DFT results

| Formula | Case | Method | Remark | Result |
|---|---|---|---|---|
| Al(Me-AMD)Cl2 adsorbed on Al/Co-terminated CoAl(110) | Me-amd: N,N'-dimethylacetamidinate | rev-vdW-DF2 | this method missed its lab check | E_ads (negative if bound) -2.03 eV; formation energy with Al(s), CH4(g), NH3(g), HCl(g) and H2(g) as reference species -1.08 eV |
| HfCp(NMe2)3 adsorbed on β-Si3N4(0001) with 6.0 OH and 6.0 NH per nm² | coverage 0.67 per nm², intact | rev-vdW-DF2//r²SCAN+rVV10 | not checked against measurements; the surface is metastable, as it has a lower form; at best metastable, as a reacted form is lower in r2SCAN+rVV10 | adsorption energy E_ads (negative = exothermic) -0.85 eV |
| CO* on RuAl(100) (Al-terminated) with 5.6 C per nm² pre-adsorbed | surface cell area 1.07 nm² | rev-vdW-DF2 | this method missed its lab check on clean surfaces; the surface itself rearranges | E_ads (negative if bound) -1.08 eV; change in adsorption energy relative to the clean surface (positive = weaker binding) -0.23 eV |
| XeF2 on chlorinated monoclinic HfO2(-111) with 2.3 terminal and 6.9 bridging Cl per nm² | molecular adsorption, coverage 0.76 nm⁻² | r²SCAN+rVV10 | not checked against measurements; at best metastable, as a reacted form is lower in r2SCAN+rVV10 | adsorption energy E_ads (negative = exothermic) -0.35 eV |
| CF4 on an initially clean (010) face of NiSi, orthorhombic Pnma cell, shortest axis b | molecular adsorption, coverage 0.89 nm⁻² | r²SCAN+rVV10 | not checked against measurements; the thin slab distorts; the surface is metastable, as it has a lower form | adsorption energy E_ads (negative = exothermic) -0.21 eV |
| acetylacetone (enol) adsorbed on amorphous SiO2 with 4.1 OH per nm² | molecular adsorption, coverage 0.69 nm⁻² | RPBE-D3//r²SCAN+rVV10 | the same calculation in r2SCAN+rVV10 missed its lab check; one small patch, and a learned potential made the glass; the surface is metastable, as it has a lower form | adsorption energy E_ads (negative = exothermic) -1.06 eV |
| Ru(dmbd)(CO)3 adsorbed on Ru/Si-terminated CsCl-type RuSi(110) | dmbd: 2,3-dimethylbutadiene | rev-vdW-DF2 | this method missed its lab check | E_ads (negative if bound) -0.80 eV; formation energy w.r.t. Ru(s) + CH4(g) + H2O(g) + H2(g) 10.40 eV |
| B2H6 on unpassivated, bare W(110) | molecular adsorption, coverage 0.88 nm⁻² | rev-vdW-DF2 | the same calculation in r2SCAN+rVV10 missed its lab check; partly dissociated, with a bond stretched by over 18%; at best metastable, as a reacted form is lower in r2SCAN+rVV10 | adsorption energy E_ads (negative = exothermic) -1.29 eV |
| H2O adsorbate on a hydroxylated monoclinic ZrO2(001) surface with a bridging OH coverage of 7.5 per nm² | molecular adsorption, coverage 0.93 nm⁻² | r²SCAN+rVV10 | not checked against measurements | adsorption energy E_ads (negative = exothermic) -0.94 eV |
| V(NEtMe)4 adsorbed on hydroxylated α-Al2O3(0001), with 15.3 bridging OH per nm² | coverage 0.73 per nm², intact | rev-vdW-DF2//r²SCAN+rVV10 | not checked against measurements | adsorption energy E_ads (negative = exothermic) -0.83 eV |
| Hf(MeCp)2Me(OMe) adsorbed on bare Co(0001) | coverage 0.68 per nm², intact | r²SCAN+rVV10 | this method missed its lab check; at best metastable, as a reacted form is lower in r2SCAN+rVV10 | adsorption energy E_ads (negative = exothermic) -1.61 eV |
| MoO2Br2 adsorbed on O-precovered Mo(110) with 6.2 O atoms per nm² | surface cell area 1.12 nm² | RPBE//rev-vdW-DF2 | the same calculation in rev-vdW-DF2 missed its lab check on clean surfaces; the layer rearranges into a higher form than its reference, and a lower one may exist; it may split as it lands | E_ads (negative if bound) -1.85 eV; change in adsorption energy relative to the clean surface (positive = weaker binding) 1.45 eV |
| SiH3CH3 on (010)-oriented ScSi with a mixed Sc/Si terminating layer (crystal axes chosen so that c < a < b) | - | rev-vdW-DF2 | this method missed its lab check | E_ads (negative if bound) -1.10 eV; ΔEf (vs. CH4(g), SiH4(g), H2(g)) -0.85 eV |
| HMe-amd adsorbed on Al/Sc-terminated Al3Sc(111) | HMe-amd: N,N'-dimethylacetamidine | optB88-vdW//rev-vdW-DF2 | the same calculation in rev-vdW-DF2 missed its lab check | E_ads (negative if bound) -1.80 eV; ΔEf (vs. CH4(g), NH3(g), H2(g)) 2.69 eV |
| SiMe2(NMe2)2 adsorbed on bare anatase TiO2(101) | coverage 0.86 per nm², intact | rev-vdW-DF2//r²SCAN+rVV10 | not checked against measurements | adsorption energy E_ads (negative = exothermic) -1.27 eV |
| H2O2/Si(111):H, with each top-layer Si bonded to a single H | molecular adsorption, coverage 0.87 nm⁻² | ωB97M-V//r²SCAN+rVV10 | not checked against measurements; at best metastable, as a reacted form is lower in r2SCAN+rVV10 | adsorption energy E_ads (negative = exothermic) -0.20 eV |
| InMe3 adsorbed on AlN(0001), with NH2 on three in four of the top Al atoms and NH3 on the rest | coverage 1.00 per nm², intact | rev-vdW-DF2//r²SCAN+rVV10 | not checked against measurements; the slab has an unscreened polarization field | adsorption energy E_ads (negative = exothermic) -0.69 eV |
| RhCl3 adsorbate on Si-terminated RhSi(011) with the MnP structure (lattice axes b < a < c) | - | RPBE//rev-vdW-DF2 | the same calculation in rev-vdW-DF2 missed its lab check; some starts fell apart, so it may be short-lived | E_ads (negative if bound) -3.38 eV; reaction energy of formation from solid rhodium, gaseous HCl and gaseous H2 -1.16 eV |
| NH3 adsorbed on Rh(111) precovered with 1.3 (Cp) per nm² | 1.57 nm² cell | RPBE//rev-vdW-DF2 | the same calculation in rev-vdW-DF2 missed its lab check on clean surfaces | E_ads (negative if bound) -0.42 eV |
| TiCl4 adsorbed on bare zinc-blende ZnS(110) | coverage 0.82 per nm², intact | HSE06-D3//r²SCAN+rVV10 | the same calculation in r2SCAN+rVV10 missed its lab check | adsorption energy E_ads (negative = exothermic) -1.07 eV |
| GaCl3 adsorbed on hydroxylated wurtzite ZnO(10-10), with 3.0 terminal OH, 3.0 bridging OH and 3.0 H2O per nm² | coverage 0.75 per nm², intact | RPBE-D3//r²SCAN+rVV10 | not checked against measurements; counts from the monomer, though the vapour can be largely dimers; a bond of the surface opens | adsorption energy E_ads (negative = exothermic) -1.80 eV |
| Ir(MeCp)(cod) adsorbed on Ir(211) | cod: 1,5-cyclooctadiene | RPBE//rev-vdW-DF2 | the same calculation in rev-vdW-DF2 missed its lab check | E_ads (negative if bound) -1.13 eV; reaction energy of formation from solid iridium, gaseous CH4 and gaseous H2 15.72 eV |
| ZrCp(NMe2)3 adsorbed on bare InP(110) | molecular adsorption, coverage 0.68 nm⁻² | RPBE-D3//r²SCAN+rVV10 | the same calculation in r2SCAN+rVV10 missed its lab check | adsorption energy E_ads (negative = exothermic) -1.15 eV |
| NH3 adsorbed on the Ru(0001) surface with 1.3 preadsorbed Cp ligands per nm² | surface cell area 1.59 nm² | r²SCAN+rVV10//rev-vdW-DF2 | the same calculation in rev-vdW-DF2 missed its lab check on clean surfaces | E_ads (negative if bound) -1.14 eV |